Relaxed structures from a DFT study of an Al vacancy near the interface of Al2O3 on Al0.25Ga0.75N(0001)

They can include metastable forms and reference structures, such as a clean host or a free molecule. Learned potentials proposed many of the starting structures, and made any amorphous part.

A periodic cell (Al141Ga112H8N150O158, charge +1), relaxed in HSE06:
569
Lattice="11.037 11.47 0 -11.92 11.47 0 -0.3357 -0.4538 23.5157" pbc="T T T"
N -8.433 12.356 0.017
N 3.047 12.36 0.016
N -6.346 14.648 0.046
N 5.134 14.658 0.037
N 2.527 3.998 0.119
N -0.532 4.795 0.114
N -3.639 5.499 0.071
N 0.799 10.093 0.068
N 2.086 15.478 0.109
N -0.974 16.267 0.114
N -4.081 16.966 0.072
N 0.358 21.563 0.065
N 0.354 1.684 0.203
N 4.71 6.288 0.201
N -4.561 8.595 0.189
N 6.922 8.592 0.184
N -0.094 13.157 0.188
N -3.201 13.87 0.156
N 8.28 13.872 0.154
N 4.267 17.763 0.205
N 1.729 7.078 0.272
N -1.444 7.845 0.326
N -7.535 9.331 0.254
N 3.944 9.331 0.255
N -2.37 10.923 0.327
N 9.114 10.923 0.328
N -5.389 11.634 0.321
N 6.097 11.637 0.303
N 1.291 18.555 0.281
N -1.881 19.315 0.327
Ga -1.004 3.007 0.748
Ga 2.563 10.627 0.738
Al -6.751 12.929 0.726
Al 4.741 12.936 0.702
Ga -9.74 13.648 0.721
Ga 1.729 13.662 0.694
Ga -1.451 14.482 0.747
Ga -4.577 15.19 0.685
Ga 6.906 15.193 0.681
Ga 1.218 5.25 0.8
Ga -1.911 6 0.804
Ga -4.944 6.767 0.778
Al 3.482 7.565 0.829
Ga 0.35 8.346 0.839
Al 5.673 9.841 0.842
Ga -8.915 10.625 0.757
Ga -0.532 11.347 0.793
Ga -7.603 15.932 0.762
Ga 3.875 15.939 0.76
Ga 0.775 16.73 0.796
Ga -2.353 17.472 0.805
Ga -5.384 18.234 0.776
Al 3.042 19.047 0.845
Ga -0.965 22.811 0.805
Ga -2.817 9.095 0.897
Ga 8.667 9.095 0.894
Al -5.819 9.837 0.86
Al -3.644 12.191 0.88
Al 7.843 12.192 0.876
Ga -0.089 19.826 0.85
N 4.74 12.87 2.646
N -0.967 2.97 2.705
N 4.308 4.489 2.725
N -4.961 6.801 2.736
N 6.515 6.802 2.736
N 3.388 7.552 2.717
N -5.824 9.891 2.748
N 5.667 9.898 2.729
N -8.932 10.669 2.721
N 2.553 10.675 2.738
N -0.536 11.379 2.74
N -6.755 12.864 2.673
N -9.772 13.639 2.7
N 1.695 13.652 2.671
N -1.412 14.443 2.705
N -4.529 15.198 2.689
N 6.954 15.199 2.685
N 3.868 15.961 2.725
N 2.952 19.032 2.734
N 1.234 5.301 2.757
N -1.871 6.014 2.762
N 0.391 8.304 2.784
N -2.757 9.093 2.818
N 8.723 9.092 2.813
N 10.945 11.372 2.75
N -3.685 12.155 2.76
N 7.798 12.155 2.758
N 0.79 16.777 2.754
N -2.315 17.486 2.763
N -0.053 19.78 2.793
Al 3.005 12.429 3.25
Ga 2.544 3.972 3.34
Ga 4.747 6.278 3.342
Ga -7.616 9.368 3.344
Ga 3.873 9.361 3.274
Ga 0.806 10.119 3.346
Al -5.425 11.653 3.334
Al 6.062 11.658 3.323
Al -8.483 12.4 3.333
Ga -0.084 13.175 3.341
Ga -3.194 13.949 3.349
Ga 8.291 13.949 3.347
Ga -6.288 14.662 3.314
Ga 5.197 14.671 3.308
Ga 2.099 15.454 3.332
Ga 4.306 17.756 3.347
Ga 0.361 1.698 3.351
Ga -0.535 4.745 3.375
Ga -3.652 5.506 3.351
Al 1.675 7.039 3.364
Ga -1.416 7.805 3.375
Ga -4.532 8.58 3.403
Ga 6.955 8.579 3.395
Ga -2.323 10.893 3.386
Ga 9.162 10.891 3.387
Ga -0.977 16.222 3.375
Ga -4.094 16.974 3.353
Al 1.236 18.518 3.369
Ga -1.854 19.277 3.377
Ga 0.364 21.587 3.394
N 4.048 9.18 5.199
N -5.408 11.647 5.238
N 6.082 11.652 5.235
N 3.023 12.655 5.151
N 0.309 1.721 5.311
N -2.698 2.477 5.311
N 2.54 3.971 5.296
N -0.557 4.703 5.339
N -3.673 5.544 5.308
N -6.688 6.315 5.308
N 4.795 6.294 5.307
N 1.656 7.023 5.274
N -1.46 7.825 5.332
N -7.643 9.387 5.297
N -10.656 10.128 5.342
N 0.558 10.052 5.268
N -2.326 10.844 5.345
N 9.172 10.839 5.344
N -8.52 12.366 5.253
N -0.141 13.2 5.312
N -3.145 13.948 5.312
N -6.277 14.677 5.276
N 5.21 14.696 5.274
N 2.094 15.462 5.292
N -0.997 16.181 5.339
N -4.112 17.014 5.31
N 1.222 18.51 5.271
N -1.881 19.307 5.331
N -4.495 8.562 5.356
N 7.007 8.556 5.352
Ga 2.092 2.186 5.944
Al -0.976 2.954 5.945
Ga -4.057 3.739 5.916
Ga 4.317 4.486 5.889
Ga -1.886 6.012 5.921
Al -4.953 6.806 5.907
Al 6.53 6.802 5.907
Ga 3.408 7.511 5.938
Ga -8.052 7.584 5.912
Al -2.753 9.084 5.931
Al 8.75 9.084 5.929
Ga -5.852 9.867 5.911
Ga 5.697 9.884 5.932
Al -8.93 10.631 5.922
Ga -3.655 12.158 5.924
Ga 7.858 12.155 5.923
Ga -6.752 12.895 5.898
Ga 4.786 12.917 5.92
Al -1.433 14.441 5.946
Ga -4.512 15.205 5.915
Ga 3.876 15.982 5.887
Ga 0.77 16.74 5.948
Ga -2.32 17.5 5.919
Ga -0.093 19.801 5.934
Ga -0.088 -0.081 5.96
Ga 1.215 5.231 5.951
Ga 0.325 8.259 5.965
Ga -0.585 11.438 5.993
Ga 1.604 13.707 5.97
N 4.267 4.49 7.831
N -4.947 6.805 7.796
N 6.53 6.808 7.796
N -2.727 9.099 7.828
N 8.756 9.099 7.826
N -8.914 10.607 7.823
N 3.825 15.964 7.829
N -0.059 -0.05 7.919
N 2.055 2.227 7.922
N -0.982 2.904 7.857
N -4.043 3.699 7.869
N 1.248 5.225 7.928
N -1.865 6.006 7.863
N -8.047 7.622 7.866
N 3.428 7.608 7.873
N 0.341 8.303 7.898
N -5.895 9.876 7.859
N 5.591 9.877 7.863
N -0.513 11.426 7.933
N -3.643 12.179 7.884
N 7.838 12.175 7.883
N -6.764 12.915 7.85
N 4.719 12.915 7.856
N 1.606 13.706 7.93
N -1.424 14.376 7.858
N -4.486 15.172 7.868
N 0.805 16.701 7.924
N -2.304 17.484 7.861
N -0.094 19.787 7.883
N 2.554 10.599 8.13
Ga -6.722 6.301 8.414
Ga 4.765 6.281 8.421
Ga -4.524 8.618 8.438
Ga 6.976 8.611 8.444
Ga -6.294 14.7 8.44
Ga 5.188 14.716 8.444
Al 0.329 1.688 8.544
Al -2.73 2.449 8.461
Al 2.57 3.965 8.482
Ga -0.575 4.714 8.509
Ga -3.643 5.522 8.471
Ga 1.674 7.043 8.528
Ga -1.439 7.783 8.515
Al 3.904 9.326 8.492
Al -7.624 9.379 8.467
Ga -10.67 10.096 8.536
Ga -2.307 10.887 8.51
Ga 9.197 10.886 8.502
Ga -5.427 11.662 8.503
Ga 6.063 11.664 8.518
Ga -8.527 12.391 8.51
Ga 2.961 12.451 8.537
Al -3.176 13.922 8.461
Al 2.127 15.457 8.485
Ga -1.016 16.193 8.507
Ga -4.079 16.992 8.468
Ga 1.237 18.529 8.507
Ga -1.858 19.263 8.506
Ga 0.735 10.075 8.574
Al -0.123 13.166 8.565
N -2.704 2.47 10.344
N -6.71 6.278 10.333
N 4.769 6.277 10.338
N -3.145 13.942 10.343
N 2.651 3.979 10.392
N -3.67 5.536 10.418
N -4.542 8.699 10.372
N 6.939 8.7 10.375
N -7.625 9.414 10.363
N 3.86 9.405 10.38
N 9.215 10.884 10.447
N -6.317 14.74 10.375
N 5.16 14.74 10.377
N 2.208 15.453 10.392
N -4.11 17.008 10.416
N 0.302 1.682 10.495
N -0.605 4.698 10.478
N 1.691 7.026 10.492
N -1.422 7.757 10.458
N -10.628 10.044 10.5
N 0.832 10.039 10.527
N -2.269 10.884 10.453
N -5.462 11.677 10.463
N 6.018 11.677 10.472
N -8.554 12.362 10.479
N 2.925 12.374 10.498
N -0.141 13.154 10.507
N -1.046 16.171 10.476
N 1.253 18.501 10.479
N -1.857 19.23 10.452
Ga -4.074 3.716 10.922
Ga 1.232 5.193 10.899
Ga -4.517 15.187 10.919
Ga 0.79 16.676 10.893
Al -1.022 2.931 11.046
Al 4.383 4.557 10.991
Ga -4.977 6.867 10.962
Ga 6.505 6.865 10.966
Ga -7.983 7.599 10.971
Ga 3.493 7.585 10.988
Ga -2.737 9.106 11.008
Ga 8.752 9.107 11.004
Al -5.887 9.909 10.988
Al 5.603 9.909 11.004
Ga -6.8 12.984 11.029
Ga 4.687 12.988 11.045
Al -1.468 14.408 11.05
Al 3.941 16.034 10.99
Ga 2.083 2.228 11.069
Al -8.926 10.601 11.11
Al 2.549 10.601 11.113
Ga -3.646 12.163 11.061
Ga 7.846 12.159 11.062
Ga 1.636 13.712 11.087
Ga -0.101 19.727 11.147
Ga -1.945 6.006 11.179
Ga 0.33 8.245 11.166
Ga -11.977 11.286 11.185
Ga -0.515 11.291 11.207
Ga -2.383 17.483 11.175
H -3.601 12.188 12.6
H 7.877 12.181 12.601
O 1.157 4.988 12.726
O -4.871 7.352 12.723
O 6.606 7.355 12.726
O -6.146 9.909 12.727
O 5.33 9.91 12.737
O -4.585 14.835 12.749
O 0.716 16.465 12.72
O -7.595 7.48 12.771
O 3.882 7.477 12.782
O -2.402 8.957 12.826
O -7.183 13.494 12.845
O 6.892 14.832 12.751
O -7.18 16.231 12.753
O 4.297 16.23 12.754
O -2.844 20.428 12.824
O -1.075 2.976 12.87
O -8.886 10.786 12.905
O 2.588 10.782 12.906
O 4.296 13.493 12.853
O -1.518 14.451 12.872
O 1.877 2.428 12.99
O -2.473 6.111 13.01
O -0.245 10.728 13.002
O 1.433 13.906 12.999
O -2.915 17.582 13.006
O -0.203 19.344 13.046
O -0.68 22.197 12.989
O 0.238 7.868 13.057
Al -3.316 7.646 13.562
Al -6.227 14.85 13.63
Al 5.25 14.854 13.635
Al -3.755 19.118 13.562
Al 0.51 3.559 13.671
Al -6.15 8.296 13.695
Al 5.328 8.295 13.703
Al 0.061 15.047 13.677
Al -2.723 2.849 13.754
Al 4.001 6.036 13.806
Al 0.84 6.366 13.796
Al -7.314 10.736 13.835
Al 4.159 10.738 13.844
Al -3.167 14.318 13.755
Al 3.557 17.512 13.797
Al 0.398 17.844 13.789
Al -1.337 20.664 13.949
Al -0.902 9.187 13.961
Al -8.594 13.63 13.986
Al 2.882 13.632 13.993
Al 1.141 11.148 14.197
Al -10.336 11.151 14.19
O -0.365 5.35 14.6
O -3.221 12.746 14.624
O 8.256 12.747 14.623
O -0.803 16.815 14.592
O 1.974 17.639 14.648
O 2.417 6.165 14.653
Al -2.144 5.704 14.8
O -4.504 8.562 14.754
O 6.974 8.562 14.756
O -6.368 11.871 14.815
O 5.112 11.869 14.82
O -7.763 14.996 14.847
O 3.715 14.995 14.85
Al -2.585 17.173 14.797
O -6.367 6.781 14.911
O 5.113 6.781 14.917
O -7.228 9.307 14.866
O 4.246 9.306 14.871
O -1.877 7.601 14.99
O 2.671 12.144 14.988
O -8.811 12.151 14.989
O -2.319 19.068 14.988
O 0.447 0.796 15.069
O -2.451 3.954 15.053
O 0.749 9.64 15.126
O -1.995 10.194 15.122
O 9.485 10.193 15.116
O 0.009 12.264 15.078
O -5.217 14.379 15.081
O 6.259 14.379 15.085
O -2.892 15.424 15.053
O 0.308 21.114 15.121
Al -1.745 11.915 15.266
Al 9.733 11.915 15.263
O 0.847 3.349 15.403
Al -4.867 12.551 15.435
Al 6.613 12.552 15.438
O 0.405 14.82 15.406
O -3.951 5.852 15.532
O -4.393 17.321 15.533
Al -3.466 9.541 15.843
Al 8.017 9.541 15.842
Al -4.963 7.239 16.008
Al 6.519 7.239 16.011
Al -3.973 4.138 16.185
Al -4.414 15.608 16.184
Al -0.116 4.74 16.332
Al -0.557 16.21 16.331
Al 2.362 6.345 16.424
O -4.201 11.009 16.408
O 7.282 11.009 16.408
Al -7.397 12.22 16.354
Al 4.086 12.22 16.359
Al 1.921 17.818 16.419
Al 0.554 1.929 16.56
Al -7.445 9.028 16.555
Al 4.034 9.026 16.56
Al 0.112 13.401 16.564
Al -7.563 15.325 16.591
Al 3.915 15.326 16.592
O -8.959 8.099 16.728
O 2.519 8.096 16.735
O -1.163 1.286 16.781
O -1.728 5.69 16.82
Al 0.992 9.101 16.776
O -1.605 12.758 16.784
O -2.167 17.157 16.816
Al 0.55 20.574 16.771
O 0.745 6.141 16.866
Al -1.831 7.47 16.912
O 0.303 17.615 16.859
Al -2.27 18.938 16.91
O -3.488 8.172 16.98
O -5.762 12.804 17.033
O 5.719 12.801 17.037
O -3.928 19.641 16.98
O -8.099 13.73 17.134
O 3.38 13.729 17.135
O -6.166 7.946 17.221
O 5.314 7.944 17.226
O -5.986 15.883 17.232
O 5.492 15.885 17.232
O 3.273 5.109 17.293
O -0.67 8.773 17.304
O -7.522 10.659 17.298
O 3.957 10.657 17.302
O 2.828 16.579 17.29
O -1.112 20.244 17.301
O -0.202 3.413 17.557
O -0.642 14.884 17.558
O -2.984 3.704 17.669
O -3.426 15.174 17.669
Al -4.754 11.755 17.93
Al 6.73 11.752 17.931
Al -1.864 2.385 17.954
O -10.407 12.8 18.003
O 1.073 12.801 18.007
Al -2.308 13.855 17.956
O -9.915 9.803 18.36
O 1.565 9.802 18.363
Al -2.397 5.243 18.561
O -3.43 12.573 18.65
Al -2.839 16.714 18.56
O 8.05 12.573 18.65
Al -8.661 13.701 18.81
Al 2.819 13.703 18.812
O -1.752 7.112 18.864
Al -6.415 7.586 18.943
Al 5.065 7.582 18.946
O -2.194 18.576 18.859
Al -1.199 9.211 18.976
Al -1.637 20.685 18.973
O -5.577 10.705 19.088
O 5.905 10.703 19.089
Al -10.397 11.384 19.101
Al 1.079 11.383 19.102
Al -6.032 16.014 19.052
Al 5.446 16.019 19.052
O 2.104 3.591 19.221
Al 2.925 5.219 19.245
O -2.795 10.017 19.225
O 8.686 10.017 19.221
Al -7.396 10.569 19.213
Al 4.086 10.568 19.213
O -0.634 10.924 19.184
O 1.664 15.062 19.225
Al 2.484 16.693 19.242
O -1.074 22.397 19.183
Al 0.276 3.363 19.339
O 4.647 5.92 19.308
O -7.741 8.732 19.264
O 3.74 8.73 19.269
Al -0.166 14.832 19.34
O 4.205 17.392 19.301
O 1.681 6.563 19.359
O 1.238 18.033 19.354
O -0.925 2.064 19.484
O -0.838 4.841 19.505
Al 1.941 8.365 19.527
O -8.524 11.993 19.471
O 2.956 11.993 19.475
O -1.367 13.532 19.484
O -7.138 14.664 19.53
O 4.342 14.666 19.53
O -1.281 16.309 19.506
Al 1.498 19.836 19.525
O -3.952 5.12 19.576
Al -2.076 11.862 19.567
Al 9.405 11.864 19.568
O -4.394 16.588 19.576
Al -0.187 6.573 19.695
Al -4.373 9.605 19.727
Al 7.109 9.602 19.727
Al -0.628 18.043 19.694
O -4.993 8.016 19.812
O 6.488 8.014 19.813
O 0.115 8.43 19.96
O -0.328 19.898 19.956
O -10.339 11.121 21.019
O 1.14 11.121 21.02
O 0.541 3.526 21.221
O 3.039 5.038 21.175
O -7.5 10.528 21.191
O 3.981 10.528 21.192
O -5.215 13.468 21.227
O 6.265 13.472 21.226
O 0.098 14.995 21.221
O 2.599 16.514 21.172
O -9.437 8.585 21.345
O 2.042 8.586 21.348
O -2.636 11.997 21.293
O 8.842 11.997 21.293
O -8.519 13.67 21.43
O 2.96 13.672 21.429
Al -6.703 14.322 21.413
Al 4.778 14.329 21.41
O -6.133 16.145 21.424
O 5.345 16.152 21.422
O -2.553 3.767 21.479
Al -3.896 5.045 21.511
O -0.672 6.288 21.46
O -4.252 9.674 21.499
O 7.232 9.671 21.498
Al -8.741 11.842 21.546
Al 2.739 11.845 21.535
O -2.995 15.234 21.48
Al -4.337 16.512 21.512
O -1.11 17.757 21.459
O -3.471 6.842 21.608
O -6.663 7.558 21.602
O 4.817 7.556 21.604
O -1.46 9.196 21.631
Al 0.468 9.516 21.624
O -3.907 18.308 21.608
O -1.901 20.665 21.628
Al 0.029 20.987 21.628
Al 2.235 3.552 21.747
Al -0.894 4.464 21.707
Al 1.794 15.029 21.737
Al -1.336 15.935 21.706
Al 4.465 5.808 21.846
Al -4.864 7.992 21.756
Al 6.621 7.988 21.753
Al -3.598 13.507 21.773
Al 7.882 13.508 21.771
Al -7.816 8.922 21.901
Al 3.666 8.92 21.896
Al 4.021 17.284 21.852
Al -1.861 7.458 22.014
Al -2.741 10.393 22.022
Al 8.743 10.393 22.023
Al -2.297 18.928 22.015
H 0.012 1.208 22.699
H -0.449 12.685 22.684
H 1.359 6.642 22.768
H -5.697 11.16 22.813
H 5.8 11.163 22.795
H 0.925 18.128 22.778
